crystal & space group & theory & energy spacing of the two uppermost valence bands [eV] \\
\hline
SnMgAg$_{2}$S$_{4}$ & No. 111 & r²SCAN & 0.00 \\
Na2Cd3O4 & C2/m & r²SCAN & 0.13 \\
ZnLi$_{6}$I$_{8}$ & No. 225 & r2SCAN+rVV10 & 0.00 \\
Ca$_{2}$BO$_{3}$Cl & No. 14 & r²SCAN & 0.00 \\
ScPaTiO6 & P-31c & r²SCAN & 0.32 \\
Sm$_{2}$PrRb$_{3}$Se$_{6}$ & No. 12 & r2SCAN+rVV10 & 0.00 \\
AgBa$_{2}$O$_{2}$F & No. 166 & r²SCAN & 0.01 \\
K3SbS4 & Cmc21 & r2SCAN+rVV10 & 0.01 \\
RbIBrF & No. 160 & r2SCAN+rVV10 & 0.00 \\
RbErCdBr6 & P-31c & r2SCAN+rVV10 & 0.00 \\
C11H14O3 & P1 & r2SCAN+rVV10 & 0.11 \\
SnScNaCl$_{6}$ & No. 163 & r2SCAN+rVV10 & 0.56 \\
C$_{6}$H$_{7}$Br$_{2}$N & No. 14 & r2SCAN+rVV10 & 0.00 \\
C$_{15}$H$_{14}$N$_{4}$O$_{5}$ & No. 2 & r2SCAN+rVV10 & 0.29 \\
Sm3CuSnS7 & P63 & r²SCAN & 0.00 \\
Mo$_{2}$PmCsO$_{8}$ & No. 164 & r²SCAN & 0.00 \\